First-principles data

the Si/amorphous Ti<sub>0.50</sub>Si<sub>0.50</sub> interface (sample 14) with As in place of Si at site 3 of layer 1 (neighboring atoms: 4 Ti and 2 Si) was studied in PET-MAD (a learned potential, unrelaxed), where its E<sub>seg</sub> relative to the bulk equals -0.408 eV.
Within r2SCAN (VASP, on a learned potential's structure), Si diffusion via the O–Si⁴⁺–O path at the +3.2%-strained SiO<sub>2</sub>/Si(110) interface (model A, hop around site 8, ∠Si–O–Si = 129° and 153°) is found to have a form. energy w.r.t. the atom in c-Si of 3.48 eV and a hop reaction energy (E<sub>FS</sub> − E<sub>IS</sub>) of -0.432 eV.
Se hopping along Si⁴⁺-O-Al(for Si⁴⁺) in amorphous SiO2, model B (across 2: Si-O-Si 117°) was studied in HSE06 (CP2K, on a learned potential's structure), where its form. energy w.r.t. the atom in c-Si equals -1.05 eV and its hop reaction energy (E<sub>FS</sub> − E<sub>IS</sub>) equals -0.923 eV.
O adsorbed on monolayer Li on Pt(111) under +8% strain was studied in BEEF-vdW (Quantum ESPRESSO), where its O adsorption energy at 1/4 ML coverage equals -3.08 eV, its incremental adsorption energy of O from 1/4 to 1/2 ML coverage equals -2.57 eV, its adsorption energy of oxygen on increasing the coverage from 1/2 to 1 ML equals -2.32 eV, its Δφ(θ = 1/4 ML) equals 0.37 eV and its ν(O–surface) at 1/4 ML coverage equals 292 cm^-1.